1. amorphous SiO2 surface carrying 4.1 × 10¹⁴ OH/cm², band of the symmetric Si-O stretch of OH bonded to Si (one mode per cell) at the reacting site after the step O-H* + SiMe3Cl → O-SiMe3* + HCl, lateral cell size 1.5 nm²: DFT-PBEsol (remark: not checked against measurements; one small patch, and a learned potential made the glass; the product may have lower forms; rough, from few k-points) sum of the two in-plane components of the infrared intensity per cell 44 km/mol